Calculations on Sn₂Ag₃Ge₃P₆ (I-43m) with r2SCAN meta-GGA yield a high-frequency dielectric constant ε_∞ (r2SCAN) of 21.67.

With r2SCAN meta-GGA, we obtain for melilite-type MgSr₂Si₂O₇ a high-frequency dielectric constant ε_∞ (r2SCAN) of 2.72.

With r2SCAN meta-GGA, we obtain for MgCaSi₂O₆ diopside a high-frequency dielectric constant ε_∞ (r2SCAN) of 2.85.

With r2SCAN meta-GGA, we obtain for BiScO4 (P2/c) a high-frequency dielectric constant ε_∞ (r2SCAN) of 5.45.

Calculations on AgC4N3 (Ima2) with r2SCAN meta-GGA yield a high-frequency dielectric constant ε_∞ (r2SCAN) of 3.39.

With r2SCAN meta-GGA, we obtain for the gallium niobium oxide GaNbO₄ (C2/m) a high-frequency dielectric constant ε_∞ (r2SCAN) of 4.20.

With r2SCAN meta-GGA, we obtain for Mg4HgS5 (R3m) a high-frequency dielectric constant ε_∞ (r2SCAN) of 4.47.

With r2SCAN meta-GGA, we obtain for BiLiSi₂O₆ (C2/c) a high-frequency dielectric constant ε_∞ (r2SCAN) of 3.43.

Calculations on the strontium bismuth oxide Sr₄Bi₂O (I4mm) with r2SCAN meta-GGA yield a high-frequency dielectric constant ε_∞ (r2SCAN) of 8.09.

With r2SCAN meta-GGA, we obtain for the strontium bismuth oxide SrBi₂O₆ (P-31m) a high-frequency dielectric constant ε_∞ (r2SCAN) of 3.93.

With r2SCAN meta-GGA, we obtain for K2HgO2 (I4/mmm) a high-frequency dielectric constant ε_∞ (r2SCAN) of 2.98.

Calculations on CdCuAgSiS₄ (Pc) with r2SCAN meta-GGA yield a high-frequency dielectric constant ε_∞ (r2SCAN) of 6.31.